compound	space group	method	remark	formation energy from the elements [eV per atom]
As1 La1 N1 Pt1	P4/nmm, tetragonal	PET-OMat-S (machine-learned potential)	-	-0.8
F3 N1 Sr3	Pm-3m, cubic	DFT-r2SCAN	-	-2.9
As2 Cu1 Pt1 Sr2	P-6m2, hexagonal	BLYP	-	-1.0
Ba1 O6 P1 Rh1	P312, trigonal	DFT-PBEsol	-	-1.8
HgZn5Se2Te4	P3m1	PET-OMAD-S (machine-learned potential)	-	-0.4
As2 Mg1	P2<sub>1</sub>/m, monoclinic	DFT-r2SCAN	-	-0.2
Ag1 In1 S1 Te1	Cc, monoclinic	DFT-HSE06	-	-0.5
Al2 C1 N1 O1 Y1	R-3m, rhombohedral	DFT-r2SCAN	-	-1.7
Ba1 Pd1 Zn2	R-3m, rhombohedral	vdW-DF-cx	-	-0.4
Br6 Na1 Pb1 Tl1	P312, trigonal	DFT-r2SCAN	-	-1.1
As2 Be3 H3 Sb1 Sr3	R3, rhombohedral	DFT-HSE06	-	-0.8
YTi2Rh3	P4/mmm	DFT (LDA)	-	-0.8
Se3 Sn2	R-3m, rhombohedral	vdW-DF-cx	doubtful: it includes the strain energy of another functional's geometry	-0.4
As1 Ge1 Hg1 P1	I2<sub>1</sub>2<sub>1</sub>2<sub>1</sub>, orthorhombic	DFT-PBEsol	-	0.0
Ti3Pt2Ga	P4/mmm	PET-OMat-S (machine-learned potential)	-	-0.8
LaSnO	P4/nmm	DFT-HSE06	-	-2.3